## Li6NI3 in I4/m
r2SCAN shifted to the HSE06 gap results
energy at which direct absorption first reaches 1 per micrometre: 3.77 eV
calculated E_onset − E_g: 0.18 eV
energy at which direct absorption first reaches 10 per micrometre: 4.27 eV
optical absorption coefficient for vertical transitions at a wavelength of 589 nm: 0.00 per μm
ideal solar conversion efficiency of a 0.5 micron thick PV cell without phonon-assisted absorption: 0.3 %